{"formula": "Fe5Al3", "sg": "Cmmm", "case": "+0.75% axial strain in the [001] direction", "xc": "DFT-LDA", "net moment [μB per atom]": 0.39}
{"formula": "Pt3Ni5", "sg": "R3m", "case": "ferromagnetic order", "xc": "DFT-LDA", "net moment [μB per atom]": 0.49}
{"formula": "Fe2Pd3Ni3", "sg": "Pmmm", "case": "biaxially strained by -2% in the (001) plane", "xc": "GGA-PBEsol", "net moment [μB per atom]": 1.14}
{"formula": "In3TiSn2O6", "sg": "C2/m", "case": "C2/m atomic arrangement with 67% mixed pairs", "xc": "GGA-PBEsol", "net moment [μB per atom]": 0.07}
{"formula": "RhFe", "sg": "I4_1/amd", "measured": "RhFe (CsCl-type, Pm-3m): saturation moment per atom = 1.85 μB (polycrystal, 52.0 at.% Rh; high-temperature ferromagnetic phase, extrapolated to 0 K, magnetization)", "xc": "DFT-LDA", "net moment [μB per atom]": 1.50}
{"formula": "Mn7NiN2", "sg": "P4/mmm", "xc": "BEEF-vdW", "remark": "doubtful", "net moment [μB per atom]": 0.68}
{"formula": "FeMg6Ge2", "sg": "P-62m", "case": "biaxially strained by -1.5% in the (11-20) plane", "xc": "HSE06 hybrid DFT", "net moment [μB per atom]": 0.31}
{"formula": "Hf2VAl", "sg": "P4/mmm", "xc": "TASK", "net moment [μB per atom]": 0.47}
{"formula": "Ti4NbCo5", "sg": "P4/mmm", "case": "external pressure of 4 GPa", "xc": "r2SCAN meta-GGA", "remark": "doubtful", "net moment [μB per atom]": 0.45}
{"formula": "RbTiBr3", "sg": "P6_3/mmc", "case": "biaxially strained by -1.6% in the (11-20) plane", "xc": "GGA-PBEsol", "net moment [μB per atom]": 0.27}
{"formula": "Pt4CoNi5", "sg": "P4/mmm", "xc": "HSEsol", "net moment [μB per atom]": 0.84}
{"formula": "K5FeO4", "sg": "Pmmn", "xc": "r2SCAN meta-GGA", "net moment [μB per atom]": 0.50}